DFT results

Calculations on hexagonal Ta₃N₂S (space group P6₃/mmc, no. 194) with PBEsol yield an E_form of -0.92 eV per atom.
Calculations on monoclinic Cr₆Al₂GaC₃ (space group C2/m, no. 12) with MS-PBEl (remark: doubtful) yield an E_form of 0.00 eV per atom.
Calculations on rhombohedral Sc₃InS₆ (space group R3, no. 146) with WC yield an E_form of -1.60 eV per atom.
Calculations on HfTa2Zr3N6 (space group P-6m2) with PBEsol yield an E_form of -1.65 eV per atom.
Calculations on hexagonal TiBiTe₂ (space group P6̄m2, no. 187) with TM yield an E_form of -0.46 eV per atom.
With PBEsol, we obtain for monoclinic Li₂SiSeS₂ (space group Cc, no. 9) an E_form of -1.02 eV per atom.
With RPA@PBEsol, we obtain for tetragonal Ti₅Fe (space group P4/mmm, no. 123) (remark: doubtful: it includes the strain energy of another functional's geometry) an E_form of -0.06 eV per atom.
With PBEsol, we obtain for hexagonal TaRhNi (space group P6₃/mmc, no. 194) an E_form of -0.44 eV per atom.
With PBEsol, we obtain for rhombohedral Ga₄Al₃P₇ (space group R3m, no. 160) an E_form of -0.48 eV per atom.
With SCAN, we obtain for Al4P3Sb (space group P3m1) (remark: doubtful: it includes the strain energy of another functional's geometry) an E_form of -0.56 eV per atom.
Calculations on tetragonal Mg₄PtCu (space group I422, no. 97) with TM yield an E_form of -0.32 eV per atom.
With LAK, we obtain for rhombohedral V₃Mo₃Si₂ (space group R32, no. 155) an E_form of -0.47 eV per atom.